First-principles data

NiV2S4 (C2/m, #12), lattice fixed to that of NiAl2S4 | MGGAC (remark: doubtful: the gap is so narrow that the bands may be crossed or inverted) | calculated energy gap: 0.14 eV
Zr2Co2Sn (P4/mbm), -1.5% uniaxial strain along [001] | MACE-MPA-0 (machine-learned potential) | E(ε) − E(0): 1.129 meV per atom | uniaxial stress (+ tensile, − compressive): -1.473 GPa
MnPd3Zn4 (P4/mmm), +2% biaxial strain in the (001) plane, other dimensions held | r2SCAN meta-GGA | density of states within about 0.2 eV of the Fermi energy: 0.460 states/eV per atom | spin polarisation of the electronic states near the Fermi level: -22.97 % | largest atomic spin magnetic moment: 3.673 Bohr magnetons
VMo8 (I4/mmm, #139), +0.8% (001) biaxial strain | GGA-PBEsol | V/N: 15.2 Å^3/atom
MoMnIrGe (F-43m, #216), +2% uniaxial strain parallel to [001] | GGA-PBEsol (remark: doubtful) | V/N: 13.7 Å^3/atom
SnGa4Te7 (Pc) | MACE-MPA-0+D3(BJ) (machine-learned potential) | E_form: -0.27 eV/atom
C3Se8 (P-1) | rev-vdW-DF2 | E_form: 0.41 eV/atom
Sc4ZrHg (P4/mmm) | HSE06 hybrid DFT | bulk elastic modulus: 56 GPa
K2BaIrO4 (I-4m2, #119), +1% (001) biaxial strain | HSE06 hybrid DFT | calculated energy gap: 2.37 eV
PbMnWO6 (P312, #149), lattice fixed to that of BaMnWO6 | DSH | largest atomic spin magnetic moment: 3.347 Bohr magnetons
Mg2VO3 (Immm, #71) | GGA-PBEsol | bulk elastic modulus: 175 GPa
manganese monoselenide (P-3m1, #164) | HSE06+BSE | spectral reflectance at 589 nm: 20.31 % | index of refraction at 589 nm: 2.641; vs measured: MnSe (cubic, Fm-3m): refractive index 2.697